Ta in Im3̄m, interstitial Be (Beᵢ) diffusion by r²SCAN (remark: not checked against measurements) => solution energy at the highest saddle point, relative to bulk Be 2.73 eV
Ti in P6₃/mmc, interstitial Zn (Znᵢ) diffusion by r²SCAN (remark: not checked against measurements) => solution energy at the highest saddle point, relative to bulk Zn 2.42 eV, E_int − E_min, with E_int for the true interstitial and E_min for the lowest-energy form, on a host site 0.42 eV